Relaxed structures from a DFT study of these cases:
- the reaction Ga* + Cl* + H(Me2amd)(g) → Ga(Me2amd)* + HCl(g) (Me2amd = N,N'-dimethylacetamidinate) at a top Ga atom (originally bonded to 3 N and 2 Cl) on GaN(0001), with three Cl for every four top Ga atoms
- a top Ga atom (originally bonded to 3 N and 2 Cl) carrying 1 Me2amd (the surface has 1 Cl fewer; Me2amd = N,N'-dimethylacetamidinate) on GaN(0001), with three Cl for every four top Ga atoms

They can include metastable forms and reference structures, such as a clean host or a free molecule. Learned potentials proposed many of the starting structures, and made any amorphous part.

A slab (C4Cl8Ga48H18N50), relaxed in r2SCAN+rVV10 with the first 57 atoms held:
128
Lattice="11.0056 0 0 -5.5028 9.5311 0 0 0 32.5" pbc="T T F"
H 1.829 0.009 6
H -0.906 1.589 6
H 1.829 3.167 6
H 7.332 3.187 6
H 4.597 4.766 6
H 7.332 6.345 6
H 1.829 6.364 6
H -0.906 7.943 6
H 1.829 9.522 6
N 7.339 0.003 7.02
N 4.586 1.589 6.954
N 10.085 1.589 7.02
N 1.836 3.18 7.02
N 7.339 3.174 7.02
N -0.917 4.766 6.954
N 4.582 4.766 7.02
N -3.667 6.357 7.02
N 1.836 6.351 7.02
N -0.921 7.943 7.02
N 4.586 7.943 6.954
N -3.667 9.528 7.02
Ga 3.708 0.068 7.603
Ga 0.917 1.589 7.639
Ga 6.341 1.589 7.603
Ga 3.708 3.109 7.603
Ga -1.795 3.245 7.603
Ga 0.838 4.766 7.603
Ga 6.42 4.766 7.639
Ga -1.795 6.286 7.603
Ga 3.708 6.422 7.603
Ga 0.917 7.943 7.639
Ga 6.341 7.943 7.603
Ga 3.708 9.463 7.603
N 3.668 0 9.56
N 9.171 0 9.56
N 0.917 1.589 9.56
N 6.42 1.589 9.56
N -1.834 3.177 9.56
N 3.668 3.177 9.56
N 0.917 4.766 9.56
N 6.42 4.766 9.56
N -1.834 6.354 9.56
N 3.668 6.354 9.56
N -4.586 7.943 9.56
N 0.917 7.943 9.56
Ga 1.834 0 10.198
Ga 7.337 0 10.198
Ga -0.917 1.589 10.198
Ga 4.586 1.589 10.198
Ga 1.834 3.177 10.198
Ga 7.337 3.177 10.198
Ga -0.917 4.766 10.198
Ga 4.586 4.766 10.198
Ga -3.669 6.354 10.198
Ga 1.834 6.354 10.198
Ga -0.917 7.943 10.198
Ga 4.586 7.943 10.198
N 1.838 0.023 12.144
N 1.852 3.169 12.146
N 7.331 3.164 12.135
N -0.908 4.741 12.129
N 4.595 4.769 12.139
N -3.664 6.346 12.114
N 1.816 6.362 12.129
N 4.587 7.957 12.13
N 4.589 1.594 12.163
N 10.073 1.585 12.155
N -0.929 7.965 12.153
N 1.833 9.513 12.162
Ga -1.823 6.336 12.73
Ga 3.657 6.367 12.736
Ga -4.574 7.946 12.725
Ga 3.659 0.028 12.833
Ga 0.897 1.603 12.804
Ga 6.425 1.576 12.813
Ga 3.684 3.187 12.817
Ga 9.152 3.175 12.814
Ga 0.928 4.756 12.779
Ga 6.439 4.758 12.768
Ga 0.898 7.933 12.819
Ga 3.666 9.524 12.826
N -1.825 6.309 14.64
N -4.552 7.942 14.643
N 0.875 1.622 14.74
N 0.94 4.751 14.703
N 6.467 4.775 14.705
N 3.647 6.389 14.651
N 3.637 0.058 14.833
N 6.431 1.551 14.752
N 3.718 3.233 14.795
N 9.117 3.182 14.76
N 0.856 7.907 14.784
N 3.672 9.488 14.813
Ga 4.633 4.867 15.293
Ga -3.636 6.391 15.288
Ga 4.652 7.902 15.327
Ga 1.757 0.02 15.382
Ga 1.843 3.19 15.404
Ga -0.897 4.747 15.351
Ga 1.833 6.328 15.395
Ga -0.999 7.91 15.356
Ga 1.815 9.487 15.44
Ga 4.622 1.634 15.474
Ga 10.052 1.602 15.458
Ga 7.279 3.146 15.452
Cl 5.381 6.278 17.095
Cl -2.239 7.52 17.237
N 6.616 3.298 17.292
Cl -4.786 9.32 17.336
N 4.856 1.76 17.387
Cl 9.453 1.829 17.534
Cl 1.954 2.927 17.537
Cl -0.605 4.922 17.477
H 7.841 4.984 17.475
Cl 2.314 6.179 17.498
Cl 1.546 9.222 17.578
H 3.22 0.502 17.688
C 5.798 2.483 17.971
C 7.387 4.232 18.113
C 4.056 0.893 18.248
H 4.649 0.052 18.615
H 8.215 3.748 18.627
H 6.753 4.757 18.826
H 3.63 1.444 19.084
C 5.926 2.42 19.466
H 5.696 1.423 19.827
H 6.932 2.672 19.784
H 5.227 3.118 19.937

A slab (C4Cl8Ga48H18N50), relaxed in r2SCAN+rVV10 with the first 57 atoms held:
128
Lattice="11.0056 0 0 -5.5028 9.5311 0 0 0 32.5" pbc="T T F"
H 1.829 0.009 6
H -0.906 1.589 6
H 1.829 3.167 6
H 7.332 3.187 6
H 4.597 4.766 6
H 7.332 6.345 6
H 1.829 6.364 6
H -0.906 7.943 6
H 1.829 9.522 6
N 7.339 0.003 7.02
N 4.586 1.589 6.954
N 10.085 1.589 7.02
N 1.836 3.18 7.02
N 7.339 3.174 7.02
N -0.917 4.766 6.954
N 4.582 4.766 7.02
N -3.667 6.357 7.02
N 1.836 6.351 7.02
N -0.921 7.943 7.02
N 4.586 7.943 6.954
N -3.667 9.528 7.02
Ga 3.708 0.068 7.603
Ga 0.917 1.589 7.639
Ga 6.341 1.589 7.603
Ga 3.708 3.109 7.603
Ga -1.795 3.245 7.603
Ga 0.838 4.766 7.603
Ga 6.42 4.766 7.639
Ga -1.795 6.286 7.603
Ga 3.708 6.422 7.603
Ga 0.917 7.943 7.639
Ga 6.341 7.943 7.603
Ga 3.708 9.463 7.603
N 3.668 0 9.56
N 9.171 0 9.56
N 0.917 1.589 9.56
N 6.42 1.589 9.56
N -1.834 3.177 9.56
N 3.668 3.177 9.56
N 0.917 4.766 9.56
N 6.42 4.766 9.56
N -1.834 6.354 9.56
N 3.668 6.354 9.56
N -4.586 7.943 9.56
N 0.917 7.943 9.56
Ga 1.834 0 10.198
Ga 7.337 0 10.198
Ga -0.917 1.589 10.198
Ga 4.586 1.589 10.198
Ga 1.834 3.177 10.198
Ga 7.337 3.177 10.198
Ga -0.917 4.766 10.198
Ga 4.586 4.766 10.198
Ga -3.669 6.354 10.198
Ga 1.834 6.354 10.198
Ga -0.917 7.943 10.198
Ga 4.586 7.943 10.198
N 7.334 0.012 12.128
N -0.889 1.602 12.133
N 7.329 3.166 12.146
N 4.6 4.756 12.125
N 1.822 6.343 12.13
N 7.331 6.359 12.143
N -0.938 7.946 12.131
N 4.596 7.943 12.128
N 1.827 0.008 12.17
N 4.579 1.58 12.155
N 1.836 3.181 12.158
N -0.906 4.758 12.156
Ga 9.188 0.017 12.72
Ga 3.673 6.345 12.718
Ga 0.9 7.945 12.714
Ga 6.401 1.587 12.813
Ga 3.673 3.18 12.797
Ga 9.166 3.167 12.792
Ga 0.924 4.757 12.833
Ga 6.43 4.765 12.798
Ga -1.84 6.343 12.787
Ga -4.585 7.944 12.816
Ga -1.843 9.53 12.829
Ga 0.93 1.604 12.851
N 9.194 0.028 14.64
N 3.668 6.346 14.635
N 0.893 7.958 14.627
N 3.694 3.2 14.724
N 9.157 3.157 14.718
N 6.438 4.76 14.727
N -1.846 6.338 14.714
N 6.395 1.545 14.803
N 0.94 1.632 14.818
N 0.952 4.79 14.84
N 6.38 7.941 14.796
N -1.846 9.517 14.795
Ga 1.876 9.484 15.225
Ga 4.61 4.786 15.348
Ga 1.857 6.435 15.269
Ga 4.517 7.944 15.27
Ga -0.919 1.605 15.416
Ga 7.337 3.172 15.418
Ga -0.942 4.758 15.399
Ga 7.338 6.338 15.443
Ga -0.922 7.907 15.357
Ga 1.815 0 15.47
Ga 4.537 1.616 15.455
Ga 1.904 3.2 15.518
Cl 2.738 7.947 17.05
N 4.214 1.772 17.35
N 2.376 3.254 17.398
Cl 4.566 5.35 17.441
Cl -0.371 7.442 17.414
Cl 9.813 1.111 17.506
Cl 7.06 3.048 17.543
Cl -1.03 4.308 17.488
H 5.851 0.486 17.573
Cl -3.495 6.368 17.57
Cl -3.722 9.48 17.627
H 1.396 5.096 17.66
C 3.296 2.486 17.992
C 5.053 0.908 18.18
C 1.808 4.294 18.268
H 4.47 0.083 18.586
H 0.994 3.915 18.88
H 2.58 4.731 18.894
H 5.54 1.463 18.978
C 3.304 2.43 19.494
H 3.467 1.408 19.826
H 2.366 2.772 19.912
H 4.116 3.047 19.889

A slab (C4Cl8Ga48H18N50), relaxed in r2SCAN+rVV10 with the first 57 atoms held:
128
Lattice="11.0056 0 0 -5.5028 9.5311 0 0 0 32.5" pbc="T T F"
H 1.829 0.009 6
H -0.906 1.589 6
H 1.829 3.167 6
H 7.332 3.187 6
H 4.597 4.766 6
H 7.332 6.345 6
H 1.829 6.364 6
H -0.906 7.943 6
H 1.829 9.522 6
N 7.339 0.003 7.02
N 4.586 1.589 6.954
N 10.085 1.589 7.02
N 1.836 3.18 7.02
N 7.339 3.174 7.02
N -0.917 4.766 6.954
N 4.582 4.766 7.02
N -3.667 6.357 7.02
N 1.836 6.351 7.02
N -0.921 7.943 7.02
N 4.586 7.943 6.954
N -3.667 9.528 7.02
Ga 3.708 0.068 7.603
Ga 0.917 1.589 7.639
Ga 6.341 1.589 7.603
Ga 3.708 3.109 7.603
Ga -1.795 3.245 7.603
Ga 0.838 4.766 7.603
Ga 6.42 4.766 7.639
Ga -1.795 6.286 7.603
Ga 3.708 6.422 7.603
Ga 0.917 7.943 7.639
Ga 6.341 7.943 7.603
Ga 3.708 9.463 7.603
N 3.668 0 9.56
N 9.171 0 9.56
N 0.917 1.589 9.56
N 6.42 1.589 9.56
N -1.834 3.177 9.56
N 3.668 3.177 9.56
N 0.917 4.766 9.56
N 6.42 4.766 9.56
N -1.834 6.354 9.56
N 3.668 6.354 9.56
N -4.586 7.943 9.56
N 0.917 7.943 9.56
Ga 1.834 0 10.198
Ga 7.337 0 10.198
Ga -0.917 1.589 10.198
Ga 4.586 1.589 10.198
Ga 1.834 3.177 10.198
Ga 7.337 3.177 10.198
Ga -0.917 4.766 10.198
Ga 4.586 4.766 10.198
Ga -3.669 6.354 10.198
Ga 1.834 6.354 10.198
Ga -0.917 7.943 10.198
Ga 4.586 7.943 10.198
N 7.341 0.01 12.122
N -0.92 1.615 12.134
N 4.609 4.747 12.137
N 7.341 6.34 12.145
N 1.828 6.357 12.125
N 4.589 7.936 12.113
N -0.933 7.956 12.143
N 1.823 0.011 12.159
N 4.583 1.57 12.167
N 1.849 3.185 12.151
N 7.323 3.171 12.151
N -0.913 4.755 12.154
Ga 9.187 0.006 12.723
Ga 3.678 6.337 12.723
Ga 0.912 7.959 12.736
Ga 3.648 0 12.843
Ga 0.903 1.614 12.797
Ga 6.42 1.581 12.814
Ga 3.687 3.17 12.814
Ga 9.142 3.185 12.83
Ga 0.923 4.771 12.797
Ga 6.434 4.756 12.835
Ga -1.824 6.349 12.789
Ga 6.414 7.93 12.765
N 9.216 -0.001 14.636
N 3.682 6.326 14.637
N 0.879 1.651 14.74
N -1.812 6.35 14.723
N 6.378 7.913 14.701
N 0.916 7.979 14.651
N 6.419 1.524 14.772
N 3.711 3.164 14.765
N 9.099 3.193 14.785
N 0.948 4.809 14.766
N 6.444 4.754 14.795
N -1.904 9.513 14.848
Ga 1.869 6.43 15.263
Ga 4.544 7.928 15.295
Ga 1.917 9.498 15.318
Ga 10.041 1.596 15.39
Ga 1.861 3.201 15.404
Ga -0.916 4.762 15.398
Ga 4.597 4.78 15.394
Ga -3.648 6.368 15.379
Ga -0.901 7.918 15.392
Ga -3.79 9.53 15.38
Ga 4.586 1.556 15.46
Ga 7.242 3.112 15.547
Cl 2.851 7.842 17.057
Cl 0.634 0.049 17.323
Cl 8.833 1.39 17.293
N 4.799 1.48 17.359
N 6.529 3.06 17.414
Cl -0.191 7.714 17.448
H 3.305 0.023 17.531
Cl 2.061 3.19 17.55
Cl -0.705 4.562 17.534
Cl 4.553 5.323 17.504
Cl -3.355 6.883 17.466
H 7.99 4.506 17.71
C 5.637 2.286 18.015
C 3.862 0.7 18.168
C 7.327 3.902 18.303
H 3.143 1.335 18.679
H 4.382 0.076 18.889
H 6.701 4.585 18.873
H 7.96 3.309 18.965
C 5.52 2.286 19.513
H 4.493 2.525 19.793
H 5.733 1.284 19.891
H 6.183 2.982 20.002

A slab (C4Cl8Ga48H18N50), relaxed in r2SCAN+rVV10 with the first 57 atoms held:
128
Lattice="11.0056 0 0 -5.5028 9.5311 0 0 0 32.5" pbc="T T F"
H 1.829 0.009 6
H -0.906 1.589 6
H 1.829 3.167 6
H 7.332 3.187 6
H 4.597 4.766 6
H 7.332 6.345 6
H 1.829 6.364 6
H -0.906 7.943 6
H 1.829 9.522 6
N 7.339 0.003 7.02
N 4.586 1.589 6.954
N 10.085 1.589 7.02
N 1.836 3.18 7.02
N 7.339 3.174 7.02
N -0.917 4.766 6.954
N 4.582 4.766 7.02
N -3.667 6.357 7.02
N 1.836 6.351 7.02
N -0.921 7.943 7.02
N 4.586 7.943 6.954
N -3.667 9.528 7.02
Ga 3.708 0.068 7.603
Ga 0.917 1.589 7.639
Ga 6.341 1.589 7.603
Ga 3.708 3.109 7.603
Ga -1.795 3.245 7.603
Ga 0.838 4.766 7.603
Ga 6.42 4.766 7.639
Ga -1.795 6.286 7.603
Ga 3.708 6.422 7.603
Ga 0.917 7.943 7.639
Ga 6.341 7.943 7.603
Ga 3.708 9.463 7.603
N 3.668 0 9.56
N 9.171 0 9.56
N 0.917 1.589 9.56
N 6.42 1.589 9.56
N -1.834 3.177 9.56
N 3.668 3.177 9.56
N 0.917 4.766 9.56
N 6.42 4.766 9.56
N -1.834 6.354 9.56
N 3.668 6.354 9.56
N -4.586 7.943 9.56
N 0.917 7.943 9.56
Ga 1.834 0 10.198
Ga 7.337 0 10.198
Ga -0.917 1.589 10.198
Ga 4.586 1.589 10.198
Ga 1.834 3.177 10.198
Ga 7.337 3.177 10.198
Ga -0.917 4.766 10.198
Ga 4.586 4.766 10.198
Ga -3.669 6.354 10.198
Ga 1.834 6.354 10.198
Ga -0.917 7.943 10.198
Ga 4.586 7.943 10.198
N 7.341 0.01 12.123
N -0.92 1.617 12.134
N 4.609 4.748 12.137
N 7.341 6.339 12.144
N 1.829 6.356 12.124
N 4.589 7.938 12.114
N -0.934 7.957 12.142
N 1.823 0.011 12.159
N 4.584 1.571 12.168
N 1.849 3.183 12.151
N 7.323 3.17 12.152
N -0.913 4.756 12.152
Ga 9.188 0.008 12.725
Ga 3.679 6.339 12.724
Ga 0.911 7.957 12.731
Ga 3.647 0.002 12.842
Ga 0.903 1.613 12.798
Ga 6.42 1.58 12.818
Ga 3.688 3.171 12.815
Ga 9.141 3.187 12.831
Ga 0.923 4.769 12.793
Ga 6.434 4.755 12.836
Ga -1.824 6.35 12.787
Ga 6.414 7.929 12.766
N 9.215 0.005 14.639
N 3.683 6.331 14.64
N 0.913 7.971 14.645
N 0.878 1.648 14.741
N -1.812 6.353 14.72
N 6.38 7.91 14.701
N 6.421 1.52 14.78
N 3.711 3.166 14.766
N 9.099 3.2 14.786
N 0.949 4.805 14.759
N 6.442 4.751 14.795
N -1.903 9.515 14.846
Ga 1.868 6.426 15.252
Ga 4.547 7.934 15.299
Ga 1.914 9.486 15.313
Ga 10.041 1.602 15.39
Ga 1.861 3.2 15.4
Ga -0.915 4.768 15.397
Ga 4.596 4.782 15.395
Ga -3.648 6.364 15.379
Ga -0.903 7.921 15.39
Ga -3.788 9.528 15.381
Ga 4.585 1.557 15.464
Ga 7.243 3.111 15.554
Cl 2.847 7.879 17.054
Cl 0.655 0.021 17.329
Cl 8.897 1.44 17.316
N 4.776 1.511 17.365
N 6.531 3.065 17.418
Cl -0.191 7.78 17.448
Cl 2.043 3.197 17.546
Cl -0.675 4.638 17.534
Cl 4.542 5.336 17.504
Cl -3.345 6.85 17.468
H 3.324 0.014 17.553
H 8.084 4.412 17.73
C 5.607 2.326 18.017
C 3.846 0.727 18.179
C 7.347 3.886 18.311
H 3.097 1.352 18.657
H 6.746 4.635 18.821
H 4.374 0.143 18.929
H 7.899 3.278 19.029
C 5.453 2.38 19.511
H 4.4 2.489 19.763
H 5.8 1.439 19.946
H 6.001 3.189 19.971
